Calculated properties

A copper substitutional on iron (Cu_Fe) in perovskite strontium ferrate(IV) (site fraction 1/8) was studied in DFT (r2SCAN) (remark: doubtful), where its lattice parameter a equals 3.826 Å, its avg. dopant–NN distance (6 neighbors) equals 1.993 Å and its volume change per atom equals 0.006 %.
orthorhombic In2GaAl3Sb6 [Pmm2] was studied in hybrid DFT (HSE06), where its lattice parameter a equals 4.445 Å, its b equals 13.34 Å and its length of lattice vector c equals 6.286 Å.
Within DFT (r2SCAN), HfNb2Mo3 [P4/mmm] is found to have a lattice parameter a of 3.236 Å and a length of lattice vector c of 9.823 Å.
A silver substitutional on magnesium (Ag_Mg) in hexagonal MgTa3B8 [P6/mmm] (site fraction 1/4) was studied in DFT (r2SCAN), where its lattice parameter a equals 3.073 Å, its length of lattice vector c equals 13.72 Å, its avg. dopant–NN distance (12 neighbors) equals 2.599 Å and its volume change per atom equals 1.128 %.
rhombohedral NaAl23N24 [R3] was studied in DFT (r2SCAN), where its lattice parameter a equals 10.84 Å and its length of lattice vector c equals 15.01 Å.
Within DFT (r2SCAN), monoclinic ordered Mg0.5Cd0.25Zn0.25S [Cm] is found to have a lattice parameter a of 14.68 Å, a b of 3.992 Å, a length of lattice vector c of 6.952 Å, a ρ of 3.274 g/cm^3, a mean nearest-neighbor separation of 2.403 Å and an angle between the a and c axes of the conventional cell of 118.0 °.
A gallium substitutional on silicon (Ga_Si) in tetragonal Sr5Ge2Si [I4/mcm] (site fraction 1/4) was studied in DFT (r2SCAN), where its lattice parameter a equals 8.147 Å, its length of lattice vector c equals 15.90 Å, its avg. dopant–NN distance (8 neighbors) equals 3.509 Å and its volume change per atom equals 0.839 %.
PbCdS2 [P1] was studied in DFT (PBEsol), where its lattice parameter a equals 3.996 Å, its b equals 6.918 Å and its length of lattice vector c equals 10.55 Å.
Within DFT (r2SCAN), tetragonal MgLaGa2Al [I-4m2] is found to have a lattice parameter a of 4.358 Å and a length of lattice vector c of 11.26 Å.
Experimentally, InSb (F-43m) has a = 6.48 Å (cubic) and a density of 5780 kg/m³ (zincblende, 298 K). zinc blende indium(III) antimonide [F-43m] was studied in DFT (r2SCAN), where its lattice parameter a equals 6.558 Å, its ρ equals 5.571 g/cm^3, its mean nearest-neighbor separation equals 2.840 Å and its average distance between Sb and its 4 nearest neighbours equals 2.840 Å.
A bromine substitutional on sulfur (Br_S) in monoclinic HfSTe [P21/m] (site fraction 1/8) was studied in r2SCAN+D3(BJ), where its lattice parameter a equals 6.552 Å, its b equals 3.811 Å, its length of lattice vector c equals 6.709 Å, its avg. dopant–NN distance (3 neighbors) equals 2.812 Å and its volume change per atom equals 0.376 %.
Ag5Al [Pmmn] was studied in DFT (r2SCAN) (remark: doubtful: the k-mesh, or the interpolation on it, may be too coarse), where its lattice parameter a equals 3.915 Å, its b equals 8.904 Å and its length of lattice vector c equals 5.812 Å.